Task: estimate the HSE06 with r²SCAN's spin-orbit shift result for PtSeS on Mo0.5W0.5Te2.
Answer: calculated lower sheet's gap 1.29 eV and calculated upper sheet's gap 2.11 eV

Q: What does r²SCAN+rVV10 with HSE06 band edges give for the AlAs (110)/AgAlO₂ (10-10) heterojunction?
A: The valence offset (film less substrate) is 1.58 eV and the conduction offset (film less substrate) is 0.682 eV.

Task: estimate the r2SCAN result for a ZrSi/CdSe (000-1) stack.
Answer: interface energy -0.139 J/m²

Q: What does r²SCAN+rVV10 with HSE06 band edges give for R32 Ni3Se2(10-11) on I4/mmm Ba3In2O6(001) (remark: this method failed a lab check: a barrier's change between two metals on one substrate)?
A: The electron barrier is -0.0386 eV and the hole barrier is 2.15 eV.

Q: What does r²SCAN+rVV10 give for MgTiO₃ (01-12) on a Ta₃N₅ (110) substrate?
A: The work of separation is 1.63 J/m², the shortest distance across is 1.94 Å and the interface dipole is -0.604 eV.

Q: What does r²SCAN+rVV10 with HSE06 band edges give for the CdZnTe₂ (100) [zincblende (110)]/Sr₂Si (100) heterojunction?
A: The valence offset (film less substrate) is -0.790 eV and the conduction offset (film less substrate) is -0.0532 eV.

Q: What does r²SCAN+rVV10 give for AuZn (110) on a ZnSiN₂ (010) substrate (remark: this method failed a lab check: work of separation)?
A: The work of separation is 1.91 J/m².

Task: estimate the r²SCAN+rVV10 with HSE06 band edges result for W₂C (101) on Pb₃O₄ (110) (remark: this method failed a lab check: a barrier's change between two metals on one substrate).
Answer: electron barrier 0.299 eV and hole barrier 1.44 eV